First-principles data

[r2SCAN] ZnSiCl₆ in P3̄: energy relative to the ordered R3̄ structure = -26.55 meV atom⁻¹
[LDA] GaAlO₃ in R3c (remark: doubtful: it includes the strain energy of another functional's geometry): energy relative to the ordered R3̄ structure = -3.535 meV atom⁻¹